| formula | space group | system | method | remark | result |
|---|---|---|---|---|---|
| Mg3CdZn4S8 | P3m1 | Ag substituting for Mg (site 1 of 3), 1 in 9 | DFT (PBEsol) | doubtful | cell spin magnetic moment 0.162 μB; highest spin magnetic moment among all atomic sites 0.033 μB |
| Ag2ZnSnS4 | I-42m | Pd substituting for Ag, 1 in 8 | r2SCAN meta-GGA | - | cell spin magnetic moment 1 μB; highest spin magnetic moment among all atomic sites 0.469 μB |
| wolframite-type magnesium tungstate | No. 13 | As at the W position, 1 in 8 | DFT (PBEsol) | - | cell spin magnetic moment 1 μB; highest spin magnetic moment among all atomic sites 0.287 μB |
| cubic WSnO<sub>4</sub> | - | Al at the Sn position, 1 in 4 | rSCAN | - | cell spin magnetic moment 1 μB; highest spin magnetic moment among all atomic sites 0.226 μB |
| tin disulfide | No. 166 | Fe at the Sn position (site 1 of 2), 1 in 12 | PBEsol+SOC | - | cell spin magnetic moment 2 μB; highest spin magnetic moment among all atomic sites 1.915 μB; max. abs. orbital moment on a single atom 0.190 μB |
| Cr2 Nb1 Se6 | - | neutral Se monovacancy (next to 2 Cr and 1 Nb) in a sheet, 27-atom cell | HSE06 hybrid DFT | doubtful | cell spin magnetic moment 17 μB |
| Cd2 S1 Se3 Zn2 | No. 156 | As at the Se position (next to 4 Zn), 1 in 12 | DFT (PBEsol) | doubtful | cell spin magnetic moment 0.488 μB; highest spin magnetic moment among all atomic sites 0.101 μB |
| Ge3 Si1 | No. 156 | Bi at the Si position (site 1 of 4), 1 in 12 | GAM | doubtful | cell spin magnetic moment 0.250 μB; highest spin magnetic moment among all atomic sites 0.017 μB |
| Bi2Al4O9 | Pbam | Ti substituting for Bi, 1 in 4 | r2SCAN+D3(BJ)-ATM | - | cell spin magnetic moment 1 μB; highest spin magnetic moment among all atomic sites 0.636 μB |
| Ag1 Cl3 Mg1 | No. 11 | neutral Ag monovacancy, 40-atom cell | B1WC | doubtful | cell spin magnetic moment 1 μB |
| silver aluminum telluride | No. 122 | Co at the Al position, 1 in 8 | r2SCAN+rVV10 | - | cell spin magnetic moment 2 μB; highest spin magnetic moment among all atomic sites 2.176 μB |
| 3R-silver indium oxide | - | Bi at the Ag position, 1 in 7 | r2SCAN meta-GGA | - | cell spin magnetic moment 1.926 μB |
| La1 N3 Zn3 | No. 194 | neutral N monovacancy (3-fold site), 42-atom cell | DD-RSH-CAM | doubtful | cell spin magnetic moment 0.500 μB; highest spin magnetic moment among all atomic sites 0.068 μB |
| Bi2 S4 Sr3 Te2 | No. 166 | Cs at the Sr position (site 2 of 2), 1 in 9 | r2SCAN+D4 | doubtful: the moment doesn't fit the electron count, so bands are partly filled on this k-mesh | cell spin magnetic moment 0.791 μB; highest spin magnetic moment among all atomic sites 0.284 μB |
| glaserite-type Rb<sub>3</sub>NaRu<sub>2</sub>O<sub>8</sub> | - | F at the O position (2-fold site), 1 in 24 | RS-DDH | - | cell spin magnetic moment 11 μB; highest spin magnetic moment among all atomic sites 0.954 μB |
| In1 N7 Sc6 | No. 139 | C at the N position (site 3 of 4), 14.3% C | r2SCAN+D3(BJ) | doubtful | cell spin magnetic moment 0.309 μB; highest spin magnetic moment among all atomic sites 0.126 μB |
| As1 In1 S4 | No. 82 | Zn at the In position, 1 in 5 | TM | doubtful: the moment doesn't fit the electron count, so bands are partly filled on this k-mesh | cell spin magnetic moment 0.696 μB; highest spin magnetic moment among all atomic sites 0.053 μB |
| Ga3 S1 Se2 | No. 156 | P at the S position (site 2 of 2), 1 in 6 | r2SCAN+D3(BJ) | doubtful | cell spin magnetic moment 0.125 μB; highest spin magnetic moment among all atomic sites 0.040 μB |
| Ca1 Mn2 O6 Sn1 | No. 146 | Mg at the Mn position (site 2 of 2), 1 in 8 | DFT (PBEsol) | - | cell spin magnetic moment 27 μB; highest spin magnetic moment among all atomic sites 3.751 μB |
| Ca1 Sb1 Sr1 | No. 139 | Pb at the Sb position, 1 in 10 | r2SCAN meta-GGA | - | cell spin magnetic moment 1 μB; highest spin magnetic moment among all atomic sites 0.030 μB |
| Cd1 Mg2 Te5 Zn2 | No. 119 | Sb at the Mg position, 1 in 6 | DFT (PBEsol) | doubtful: it relaxed to a cell whose proportions differ from the given one's by over 8% | cell spin magnetic moment 1 μB; highest spin magnetic moment among all atomic sites 0.312 μB |
| CsPb2Cl5 | Immm | neutral Cl vacancy (4-fold site), 32-atom cell | PBEsol+D3 | - | cell spin magnetic moment 1 μB; highest spin magnetic moment among all atomic sites 0.369 μB |
| A15 Nb<sub>3</sub>In | - | Fe at the Nb position, 1 in 24 | r2SCAN+rVV10 | doubtful | cell spin magnetic moment 2.942 μB |
| Ca2 Ni3 Si4 Zn1 | No. 21 | Fe at the Ni position (4-fold site), 1 in 9 | DFT (PBEsol) | doubtful | cell spin magnetic moment 1.328 μB |